compound	symmetry	system	method	remark	result
In3Ga3AlSb7	Cm, No. 8	neutral In self-interstitial (In_i), relative to the pure elements, supercell of 42 atoms	r2SCAN	doubtful	formation energy 1.78 eV
Ca2VMnO7	Cm, No. 8	neutral Ca self-interstitial (Ca_i), supercell of 33 atoms	HSE06	-	largest host-atom relaxation distance 0.973 Å
SnTe2 (tin ditelluride)	P63mc, No. 186	I-for-Te substitution (ITe) (site 1 of 2), site fraction 1/16	r²SCAN-L	-	average DOS within approximately ±0.4 eV of the Fermi level 0.392 states/eV per atom
L12 VCo3	-	Ge-for-vanadium substitution (Ge_V), site fraction 1/8	SOGGA	-	average DOS within approximately ±0.4 eV of the Fermi level 1.070 states/eV per atom
famatinite Cu3SbS4	-	Sn-for-Cu substitution (SnCu) (site 2 of 2), site fraction 1/12	SOGGA	-	average DOS within approximately ±0.4 eV of the Fermi level 0.397 states/eV per atom
Co2NiAgAl4	Cmmm, No. 65	neutral Al antisite on the Ni site (AlNi), supercell of 32 atoms	r²SCAN+rVV10	-	average DOS within approximately ±0.4 eV of the Fermi level 0.459 states/eV per atom
CdAlAsSe	R3m, No. 160	-	r2SCAN	-	lattice parameter a 4.120 Å; c 20.74 Å
WMoS2Te2	-	As-for-S substitution (AsS) (next to 1 Mo and 2 W) in a sheet, site fraction 1/12	HSE06	-	theoretical largest spacing between adjacent energy levels near the Fermi level 0.824 eV; total spin moment per cell 1 Bohr magnetons; largest atomic spin magnetic moment 0.132 Bohr magnetons
Pt3Pd2Zn4	P-3m1	(10-11) surface, 10.1 Å film	r²SCAN+rVV10+SOC	-	average DOS within approximately ±0.2 eV of the Fermi level 0.348 states/eV per atom
AgSn2Bi	P21/m	Sb substituting for Sn, 1 in 12	PBEsol	-	substitutional energy 0.20 eV
La2NiN2	I4/mmm, No. 139	neutral vacancy on the N sublattice (VN), relative to the pure elements, supercell of 25 atoms	SevenNet-l3i5 (machine-learned potential)	-	formation energy 2.78 eV
Sr2Sb2Te	-	(101) thin film, thickness ≈ 12 Å, indices referred to the ordered cell, Nb substituted for the outermost Sb	HSEsol+SOC	-	theoretical E_gap 0.00 eV
Cu2In2Sb	C2/m	-	PET-MAD-S 1.6 (machine-learned potential)	-	incompressibility 64 GPa
Hf2TaNb3N6	P3m1, No. 156	neutral vacancy on the Hf sublattice (VHf) (site 1 of 2), supercell of 48 atoms	r²SCAN+SOC	-	average DOS within approximately ±0.4 eV of the Fermi level 0.261 states/eV per atom
Ge6SnSe8	R-3, No. 148	2D slab, 2L	r2SCAN	-	EA 4.76 eV
ScPd2Ag	P4/mmm, No. 123	neutral vacancy on the Sc sublattice (VSc), supercell of 32 atoms	HSE06	-	average DOS within approximately ±0.4 eV of the Fermi level 0.134 states/eV per atom
SrGaAlS4	P4/nbm	-	HSE06	-	mean atomic volume 23.9 Å3/atom
Nb2W6Mo3	C2/m, No. 12	(110) surface, 8.8 Å thick	r2SCAN	-	surface energy 3.35 J/m2
CsRbOsO4	I-4, No. 82	(100) surface, 6.6 Å thick	mBEEF	-	VBM depth below vacuum 3.70 eV
V5Cr4Zn	P4/mmm, No. 123	(101) surface, 8.6 Å thick	PBEsol	-	work function φ 3.93 eV
VW3CN3	P3m1, No. 156	(11-20) surface, 4.3 Å thick	r2SCAN	-	average DOS within approximately ±0.2 eV of the Fermi level 0.794 states/eV per atom
TaSi2	P3212	Ir substituting for Si, 1 in 18	PET-MAD-S 1.6 (machine-learned potential)	-	substitutional energy 0.82 eV
TiSiGe	Pm, No. 6	-	r2SCAN	-	density 5.438 g cm⁻³; nearest-neighbor distance averaged over all atoms 2.542 Å; average distance from Si to its 8 nearest neighbors 2.644 Å; average distance from Ge to its 8 nearest neighbors 2.641 Å
Ca4Sn2N	I41/amd, No. 141	(001) surface, 14.3 Å thick	PBEsol	-	average DOS within approximately ±0.2 eV of the Fermi level 0.705 states/eV per atom